Simulation summary

Within TASK, H interstitial near the nitrided SiO₂/4H-SiC interface on the polar (0001) and (000-1) faces (4.9 Å into the 4H-SiC from interface 1, the Si face, (0001), of 4H-SiC against nitrided SiO2, bonded to 1 C + 1 Si at charge +1, bonded to 4 Si at charge -1) (remark: one site in one model; its depth differs with its charge; the same calculation in HSE06 missed its lab check) is found to have a thermodynamic charge-state transition energy (+1/-1) measured from the valence band top of 4H-SiC of 1.46 eV.